Calculated properties

Q: What does DFT (r2SCAN) give for an O atom (bonded to 2 Ga and 2 Zn; to 2 Ga and 1 Zn without the defect; 3.63 Å from the defect) at interstitial H (charge -1; as a hydroxyl; nearest metals Zn at 2.3 Å, In at 2.4 Å, Zn at 2.4 Å, Zn at 2.5 Å and Zn at 2.8 Å) in InGaZnO₄ (amorphous) (remark: such values missed their lab check; a learned potential made the glass; it may ionize in a larger cell; metals trap two of the electrons, and in HSE06 such forms are almost never as stable as charge +1; includes a lasting rearrangement of the glass)?
A: The ¹⁷O C_Q is 5.05 MHz and the η_Q is 0.10.